At the transition-state theory with Eckart tunneling on ωB97M-V//ωB97X-D3(BJ) level, the gas-phase ligand exchange MoHCp(CO)3 + AlCl3 → MoHCl(CO)3 + AlCpCl2 (remark: not checked against measurements; in ωB97M-V at 300 °C it's limited by the products' separation, so only an upper bound) shows a log10 of the bimolecular rate constant in cm³/(molecule·s) at 100 °C (high-pressure limit) of -34.5, a log10 of the bimolecular rate constant in cm³/(molecule·s) at 200 °C (high-pressure limit) of -28.8, a log10 of the bimolecular rate constant in cm³/(molecule·s) at 300 °C (high-pressure limit) of -25.1 and a log10 of the bimolecular rate constant in cm³/(molecule·s) at 400 °C (high-pressure limit) of -22.4.

According to transition-state theory with Eckart tunneling on ωB97M-V//ωB97X-D3(BJ), the gas-phase reaction between SiH₂I₂ and SiHCl yielding the insertion product SiH₂ClSiHI₂ (remark: this method missed its lab check on rates; may be far slower at low pressure) has a log10 of the bimolecular rate constant in cm³/(molecule·s) at 100 °C (high-pressure limit) of -15.2, a log10 of the bimolecular rate constant in cm³/(molecule·s) at 200 °C (high-pressure limit) of -15.1, a log10 of the bimolecular rate constant in cm³/(molecule·s) at 300 °C (high-pressure limit) of -14.9 and a log10 of the bimolecular rate constant in cm³/(molecule·s) at 400 °C (high-pressure limit) of -14.8.

At the transition-state theory with Eckart tunneling on ωB97M-V//ωB97X-D3(BJ) level, the gas-phase abstraction Cu(P(CH3)3)(acac) + OH → Cu(CH3C(O)CHC(CH2)O)(P(CH3)3) + H2O (acac: acetylacetonate) (remark: not checked against measurements) shows a log10 of the bimolecular rate constant in cm³/(molecule·s) at 100 °C (high-pressure limit) of -12.7, a log10 of the bimolecular rate constant in cm³/(molecule·s) at 200 °C (high-pressure limit) of -12.7, a log10 of the bimolecular rate constant in cm³/(molecule·s) at 300 °C (high-pressure limit) of -12.8 and a log10 of the bimolecular rate constant in cm³/(molecule·s) at 400 °C (high-pressure limit) of -12.8.

At the transition-state theory with Eckart tunneling on CCSD(T)//ωB97X-D3(BJ) level, the homogeneous gas reaction in which SiF₄ and SiCl(CH₃)₃ swap ligands to yield SiClF₃ and SiF(CH₃)₃ (remark: not checked against measurements) shows a log10 of the bimolecular rate constant in cm³/(molecule·s) at 100 °C (high-pressure limit) of -38.7, a log10 of the bimolecular rate constant in cm³/(molecule·s) at 200 °C (high-pressure limit) of -33.6, a log10 of the bimolecular rate constant in cm³/(molecule·s) at 300 °C (high-pressure limit) of -30.2 and a log10 of the bimolecular rate constant in cm³/(molecule·s) at 400 °C (high-pressure limit) of -27.8.

According to transition-state theory with Eckart tunneling on ωB97M-V//ωB97X-D3(BJ), the vapor-phase exchange reaction of MoBr₄ with SiH₃N(CH₃)₂ yielding Mo(N(CH₃)₂)Br₃ and SiH₃Br (remark: not checked against measurements; a lower saddle may exist; overstated, as the saddle lies below the reactants) has a log10 of the bimolecular rate constant in cm³/(molecule·s) at 100 °C (high-pressure limit) of -16.0, a log10 of the bimolecular rate constant in cm³/(molecule·s) at 200 °C (high-pressure limit) of -15.9, a log10 of the bimolecular rate constant in cm³/(molecule·s) at 300 °C (high-pressure limit) of -15.7 and a log10 of the bimolecular rate constant in cm³/(molecule·s) at 400 °C (high-pressure limit) of -15.6.

At the transition-state theory with Eckart tunneling on r2SCAN-D4//ωB97X-D3(BJ) level, Pt(CH₃)₂ + H₂S → PtH(CH₃)₂(SH) (gas phase, oxidative addition) (remark: the same calculation in ωB97M-V missed its lab check on rates; overstated, as the saddle lies below the reactants; may be far slower at low pressure) shows a log10 of the bimolecular rate constant in cm³/(molecule·s) at 100 °C (high-pressure limit) of -9.4, a log10 of the bimolecular rate constant in cm³/(molecule·s) at 200 °C (high-pressure limit) of -9.3, a log10 of the bimolecular rate constant in cm³/(molecule·s) at 300 °C (high-pressure limit) of -9.3 and a log10 of the bimolecular rate constant in cm³/(molecule·s) at 400 °C (high-pressure limit) of -9.4.

According to transition-state theory with Eckart tunneling on PBE0-D3(BJ)//ωB97X-D3(BJ), the gas-phase reaction Ru(cod)(CO)₂ + CH₃OH → RuH(CH₃O)(cod)(CO)₂ (cod: 1,5-cyclooctadiene) (remark: the same calculation in ωB97M-V missed its lab check on rates; may be far slower at low pressure) has a log10 of the bimolecular rate constant in cm³/(molecule·s) at 100 °C (high-pressure limit) of -25.1, a log10 of the bimolecular rate constant in cm³/(molecule·s) at 200 °C (high-pressure limit) of -23.1, a log10 of the bimolecular rate constant in cm³/(molecule·s) at 300 °C (high-pressure limit) of -21.8 and a log10 of the bimolecular rate constant in cm³/(molecule·s) at 400 °C (high-pressure limit) of -20.8.

According to transition-state theory with Eckart tunneling on PBE0-D3(BJ)//ωB97X-D3(BJ), the homogeneous gas-phase protolytic reaction between TiBr₃I and HI producing TiBr₂I₂ and HBr (remark: the same calculation in ωB97M-V missed its lab check on rates) has a log10 of the bimolecular rate constant in cm³/(molecule·s) at 100 °C (high-pressure limit) of -19.9, a log10 of the bimolecular rate constant in cm³/(molecule·s) at 200 °C (high-pressure limit) of -18.4, a log10 of the bimolecular rate constant in cm³/(molecule·s) at 300 °C (high-pressure limit) of -17.4 and a log10 of the bimolecular rate constant in cm³/(molecule·s) at 400 °C (high-pressure limit) of -16.6.

At the transition-state theory with Eckart tunneling on PBE0-D3(BJ)//ωB97X-D3(BJ) (ωB97X-V for some structures) level, the homogeneous gas reaction in which WH₂(O)Cl₂ and SiH₄ swap ligands to yield WH₃(O)Cl and SiH₃Cl (remark: not checked against measurements) shows a log10 of the bimolecular rate constant in cm³/(molecule·s) at 100 °C (high-pressure limit) of -23.0, a log10 of the bimolecular rate constant in cm³/(molecule·s) at 200 °C (high-pressure limit) of -21.0, a log10 of the bimolecular rate constant in cm³/(molecule·s) at 300 °C (high-pressure limit) of -19.6 and a log10 of the bimolecular rate constant in cm³/(molecule·s) at 400 °C (high-pressure limit) of -18.7.

At the transition-state theory with Eckart tunneling on r2SCAN-D4//ωB97X-D3(BJ) level, the gas-phase protolysis Rh(MeCp)(chd) + CH3SH → Rh(CH3S)(chd) + MeCpH (MeCpH: 1-methylcyclopentadiene, chd: 1,3-cyclohexadiene) (remark: the same calculation in ωB97M-V missed its lab check on rates; part of the path wasn't followed, so the barrier may be higher) shows a log10 of the bimolecular rate constant in cm³/(molecule·s) at 100 °C (high-pressure limit) of -24.5, a log10 of the bimolecular rate constant in cm³/(molecule·s) at 200 °C (high-pressure limit) of -21.4, a log10 of the bimolecular rate constant in cm³/(molecule·s) at 300 °C (high-pressure limit) of -20.1 and a log10 of the bimolecular rate constant in cm³/(molecule·s) at 400 °C (high-pressure limit) of -19.3.

At the transition-state theory with Eckart tunneling on r2SCAN-D4//ωB97X-D3(BJ) level, the gas-phase abstraction Rh(EtCp)(chd) + OH → Rh(cyclo[C(CHCH3)CHCHCHCH])(chd) + H2O (chd: 1,3-cyclohexadiene) (remark: not checked against measurements; a lower saddle may exist; overstated, as the saddle lies below the reactants) shows a log10 of the bimolecular rate constant in cm³/(molecule·s) at 100 °C (high-pressure limit) of -9.3, a log10 of the bimolecular rate constant in cm³/(molecule·s) at 200 °C (high-pressure limit) of -9.7, a log10 of the bimolecular rate constant in cm³/(molecule·s) at 300 °C (high-pressure limit) of -10.1 and a log10 of the bimolecular rate constant in cm³/(molecule·s) at 400 °C (high-pressure limit) of -10.4.

At the transition-state theory with Eckart tunneling on ωB97M-V//ωB97X-D3(BJ) level, the homogeneous gas-phase protolytic reaction between SiBr₂Cl₂ and HCl producing SiBrCl₃ and HBr (remark: this method missed its lab check on rates) shows a log10 of the bimolecular rate constant in cm³/(molecule·s) at 100 °C (high-pressure limit) of -36.6, a log10 of the bimolecular rate constant in cm³/(molecule·s) at 200 °C (high-pressure limit) of -31.6, a log10 of the bimolecular rate constant in cm³/(molecule·s) at 300 °C (high-pressure limit) of -28.4 and a log10 of the bimolecular rate constant in cm³/(molecule·s) at 400 °C (high-pressure limit) of -26.0.

According to transition-state theory with Eckart tunneling on PBE0-D3(BJ)//ωB97X-D3(BJ), the gas-phase protolysis Ir(CH2CHCHCH2)Cp + HCl → Ir(CH2CHCHCH2)Cl + CpH (remark: the same calculation in ωB97M-V missed its lab check on rates) has a log10 of the bimolecular rate constant in cm³/(molecule·s) at 100 °C (high-pressure limit) of -27.5, a log10 of the bimolecular rate constant in cm³/(molecule·s) at 200 °C (high-pressure limit) of -24.3, a log10 of the bimolecular rate constant in cm³/(molecule·s) at 300 °C (high-pressure limit) of -22.3 and a log10 of the bimolecular rate constant in cm³/(molecule·s) at 400 °C (high-pressure limit) of -20.8.

According to transition-state theory with Eckart tunneling on PBE0-D3(BJ)//ωB97X-D3(BJ), the gas-phase reaction Rh[MeC(NMe)2](CO)₂ + O → Rh(CH₃NC(CH₂)NCH₃)(CO)₂ + OH (Me-amd: N,N'-dimethylacetamidinate) (remark: not checked against measurements; overstated, as the saddle lies below the reactants) has a log10 of the bimolecular rate constant in cm³/(molecule·s) at 100 °C (high-pressure limit) of -9.9, a log10 of the bimolecular rate constant in cm³/(molecule·s) at 200 °C (high-pressure limit) of -10.6, a log10 of the bimolecular rate constant in cm³/(molecule·s) at 300 °C (high-pressure limit) of -11.0 and a log10 of the bimolecular rate constant in cm³/(molecule·s) at 400 °C (high-pressure limit) of -11.3.

At the transition-state theory with Eckart tunneling on PW6B95-D3(BJ)//ωB97X-D3(BJ) level, the gas-phase oxidative addition Rh(C2H4)2(acac) + SiH2Cl2 → Rh(SiH2Cl)(C2H4)2(acac)Cl (acac: acetylacetonate) (remark: the same calculation in ωB97M-V missed its lab check on rates; part of the path wasn't followed, so the barrier may be higher; may be far slower at low pressure) shows a log10 of the bimolecular rate constant in cm³/(molecule·s) at 100 °C (high-pressure limit) of -24.9, a log10 of the bimolecular rate constant in cm³/(molecule·s) at 200 °C (high-pressure limit) of -22.9, a log10 of the bimolecular rate constant in cm³/(molecule·s) at 300 °C (high-pressure limit) of -21.6 and a log10 of the bimolecular rate constant in cm³/(molecule·s) at 400 °C (high-pressure limit) of -20.6.

At the transition-state theory with Eckart tunneling on PBE0-D3(BJ)//ωB97X-D3(BJ) level, the gas-phase insertion SiH2Cl2 + GeH2 → GeH3SiHCl2 (remark: the same calculation in ωB97M-V missed its lab check on rates; a lower saddle may exist; overstated, as the saddle lies below the reactants; may be far slower at low pressure) shows a log10 of the bimolecular rate constant in cm³/(molecule·s) at 100 °C (high-pressure limit) of -9.7, a log10 of the bimolecular rate constant in cm³/(molecule·s) at 200 °C (high-pressure limit) of -10.3, a log10 of the bimolecular rate constant in cm³/(molecule·s) at 300 °C (high-pressure limit) of -10.8 and a log10 of the bimolecular rate constant in cm³/(molecule·s) at 400 °C (high-pressure limit) of -11.1.

According to transition-state theory with Eckart tunneling on r2SCAN-D4//ωB97X-D3(BJ), the homogeneous gas-phase protolytic reaction between SiCl₂(NH₂)₂ and NH₃ producing SiCl(NH₂)₃ and HCl (remark: the same calculation in ωB97M-V missed its lab check on rates) has a log10 of the bimolecular rate constant in cm³/(molecule·s) at 100 °C (high-pressure limit) of -14.5, a log10 of the bimolecular rate constant in cm³/(molecule·s) at 200 °C (high-pressure limit) of -13.8, a log10 of the bimolecular rate constant in cm³/(molecule·s) at 300 °C (high-pressure limit) of -13.6 and a log10 of the bimolecular rate constant in cm³/(molecule·s) at 400 °C (high-pressure limit) of -13.6.

According to transition-state theory with Eckart tunneling on ωB97M-V//ωB97X-D3(BJ), gas-phase WOF₄ + (CH₃)₂NNH₂ ⟶ WO(CH₃N(CH₃)NH)F₃ + HF (remark: this method missed its lab check on rates; overstated, as the saddle lies below the reactants) has a log10 of the bimolecular rate constant in cm³/(molecule·s) at 100 °C (high-pressure limit) of -14.1, a log10 of the bimolecular rate constant in cm³/(molecule·s) at 200 °C (high-pressure limit) of -14.4, a log10 of the bimolecular rate constant in cm³/(molecule·s) at 300 °C (high-pressure limit) of -14.6 and a log10 of the bimolecular rate constant in cm³/(molecule·s) at 400 °C (high-pressure limit) of -14.6.

At the transition-state theory with Eckart tunneling on CCSD(T)//ωB97X-D3(BJ) level, the homogeneous gas-phase protolytic reaction between WOCl₂I₂ and HI producing WOClI₃ and HCl (remark: the same calculation in ωB97M-V missed its lab check on rates; its basis overbinds saddles with such heavy atoms, so the barrier is probably too low) shows a log10 of the bimolecular rate constant in cm³/(molecule·s) at 100 °C (high-pressure limit) of -19.2, a log10 of the bimolecular rate constant in cm³/(molecule·s) at 200 °C (high-pressure limit) of -18.0, a log10 of the bimolecular rate constant in cm³/(molecule·s) at 300 °C (high-pressure limit) of -17.2 and a log10 of the bimolecular rate constant in cm³/(molecule·s) at 400 °C (high-pressure limit) of -16.6.

At the transition-state theory with Eckart tunneling on ωB97M-V//ωB97X-D3(BJ) level, the gas-phase abstraction Rh(Me-amd)(CO)2 + CH3 → Rh(CH3NC(CH2)NCH3)(CO)2 + CH4 (Me-amd: N,N'-dimethylacetamidinate) (remark: not checked against measurements) shows a log10 of the bimolecular rate constant in cm³/(molecule·s) at 100 °C (high-pressure limit) of -18.9, a log10 of the bimolecular rate constant in cm³/(molecule·s) at 200 °C (high-pressure limit) of -17.9, a log10 of the bimolecular rate constant in cm³/(molecule·s) at 300 °C (high-pressure limit) of -17.2 and a log10 of the bimolecular rate constant in cm³/(molecule·s) at 400 °C (high-pressure limit) of -16.7.

According to transition-state theory with Eckart tunneling on CCSD(T)//ωB97X-D3(BJ), the gas-phase reaction between CoCl₂ and SiF₂ yielding the insertion product Co(SiClF₂)Cl (remark: the same calculation in ωB97M-V missed its lab check on rates; in ωB97M-V at 300 °C it's limited by collisions, so only an upper bound; overstated, as the saddle lies below the reactants; may be far slower at low pressure; its basis overbinds saddles with such heavy atoms, so the barrier is probably too low) has a log10 of the bimolecular rate constant in cm³/(molecule·s) at 100 °C (high-pressure limit) of -9.5, a log10 of the bimolecular rate constant in cm³/(molecule·s) at 200 °C (high-pressure limit) of -9.4, a log10 of the bimolecular rate constant in cm³/(molecule·s) at 300 °C (high-pressure limit) of -9.4 and a log10 of the bimolecular rate constant in cm³/(molecule·s) at 400 °C (high-pressure limit) of -9.4.

At the transition-state theory with Eckart tunneling on PBE0-D3(BJ)//ωB97X-D3(BJ) level, the protolytic ligand substitution of RuF₅(g) with (CH₃)₃CNH₂(g) that produces Ru((CH₃)₃CNH)F₄(g) and releases HF(g) (remark: the same calculation in ωB97M-V missed its lab check on rates; in ωB97M-V at 300 °C it's limited by collisions, so only an upper bound; needs a change of spin, so may be far slower; overstated, as the saddle lies below the reactants) shows a log10 of the high-pressure-limit rate constant (cm³ molecule⁻¹ s⁻¹) at 100 °C on the quartet surface of -9.5, a log10 of the high-pressure-limit rate constant (cm³ molecule⁻¹ s⁻¹) at 200 °C on the quartet surface of -9.5, a log10 of the high-pressure-limit rate constant (cm³ molecule⁻¹ s⁻¹) at 300 °C on the quartet surface of -9.4 and a log10 of the high-pressure-limit rate constant (cm³ molecule⁻¹ s⁻¹) at 400 °C on the quartet surface of -9.4.

According to transition-state theory with Eckart tunneling on PBE0-D3(BJ)//ωB97X-D3(BJ), the abstraction Si(OCH₃)₄(g) + O(g) → Si(OCH₂)(OCH₃)₃(g) + OH(g) has a log10 of the bimolecular rate constant in cm³/(molecule·s) at 100 °C (high-pressure limit) of -10.2, a log10 of the bimolecular rate constant in cm³/(molecule·s) at 200 °C (high-pressure limit) of -10.5, a log10 of the bimolecular rate constant in cm³/(molecule·s) at 300 °C (high-pressure limit) of -10.6 and a log10 of the bimolecular rate constant in cm³/(molecule·s) at 400 °C (high-pressure limit) of -10.7.

According to transition-state theory with Eckart tunneling on r2SCAN-D4//ωB97X-D3(BJ), the homogeneous gas-phase protolytic reaction between Ta(CH₃)Cl₂F₂ and HF producing TaCl₂F₃ and CH₄ (remark: the same calculation in ωB97M-V missed its lab check on rates) has a log10 of the bimolecular rate constant in cm³/(molecule·s) at 100 °C (high-pressure limit) of -13.7, a log10 of the bimolecular rate constant in cm³/(molecule·s) at 200 °C (high-pressure limit) of -13.7, a log10 of the bimolecular rate constant in cm³/(molecule·s) at 300 °C (high-pressure limit) of -13.7 and a log10 of the bimolecular rate constant in cm³/(molecule·s) at 400 °C (high-pressure limit) of -13.6.